* 2H-WS2 in P63/mmc, Ir on W's site: HSE distance between Ir and its nearest neighbor S in the +1 charge state 2.33 Å, off-centre displacement of the Ir atom at charge +1 0.28 Å, distance between Ir and its nearest neighbor S in the 0 charge state 2.28 Å, off-centre displacement of the Ir atom at charge 0 0.51 Å, distance between Ir and its nearest neighbor S in the -1 charge state 2.29 Å, off-centre displacement of the Ir atom at charge -1 0.58 Å
* 2H-MoS2 in P63/mmc, Ir on Mo's site: DD-RSH-CAM distance between Ir and its nearest neighbor S in the +1 charge state 2.32 Å, off-centre displacement of the Ir atom at charge +1 0.28 Å, distance between Ir and its nearest neighbor S in the 0 charge state 2.33 Å, off-centre displacement of the Ir atom at charge 0 0.27 Å, distance between Ir and its nearest neighbor S in the -1 charge state 2.28 Å, off-centre displacement of the Ir atom at charge -1 0.57 Å